First-principles data

## W(NtBu)2(NMe2)2 adsorbed on α-cristobalite SiO2(101) with 4.9 Si-CH3 per nm², not dissociated, surface concentration 0.61E14 cm-2
HSE06-D3//r2SCAN+rVV10 results
remark: not checked against measurements
adsorption energy, defined as E(adsorbate/surface) − E(surface) − E(free adsorbate): -0.72 eV

## HCl adsorbed on clean Si(100)-(2×2), primitive cell, buckled dimers, not dissociated, surface concentration 0.85E14 cm-2
r2SCAN+rVV10 results
remark: this method missed its lab check; at best metastable, as a reacted form is lower in r2SCAN+rVV10
adsorption energy, defined as E(adsorbate/surface) − E(surface) − E(free adsorbate): -0.41 eV